Task: estimate the HSE06 ΔSCF on r2SCAN+rVV10 geometries result for an O atom (bonded to C, and to Al of the surface) of intact adsorbed EtCOOH on clean α-Al2O3(0001) slab (coverage 0.73 per nm²) (remark: at best metastable, as a reacted form is lower; less sure, as electrons probably drifted into a level that the hole pulls down).
Answer: O 1s core-level binding energy (CLBE, from the surface's pre-adsorption vacuum level, aligned to one measured peak) 539.42 eV and O 1s binding energy shift relative to the substrate peak 4.18 eV

Q: What does ωB97M-V/C-PCM//B3LYP-D4 give for the aqueous cleavage of the Si-O bond of Si(OPO(OH)2)(OSiH3)2-OSiH3 (a cluster model of SiO2) by water (helped by H3PO4) (3 further explicit waters, etchant at 1 mol/L, associative path) (remark: this method missed its lab check; the change with temperature is unreliable)?
A: The lg(k/s⁻¹) per bond from Eyring theory at 80 °C and c(etchant) = 1 mol/L is 5.1 and the lg(k/s⁻¹) per bond from Eyring theory at 160 °C and c(etchant) = 1 mol/L is 4.4.

Task: estimate the r2SCAN + defect scattering theory result for orthorhombic Rh2Si (Pnma) (remark: not checked against measurements; this defect holds the excess only above a site fraction of about 3e-06 at 400 °C).
Answer: Δρ0 per at.% excess Si, Si_Rh(4c) antisite-compensated, dilute limit, site with NN Si at 2.39 Å 63.0 μΩ cm

Task: estimate the RPBE on r2SCAN geometries result for shear displacement of 1/6[11-2] across the (111) slip plane in cubic Pt (Fm-3m) (under 3% compressive strain along the plane's normal, counting the work against that constant stress) (remark: not checked against measurements).
Answer: unstable stacking-fault energy, relaxed only along the normal 404 mJ/m² and generalised stacking fault energy at complete slip, with relaxation restricted to the normal direction 370 mJ/m²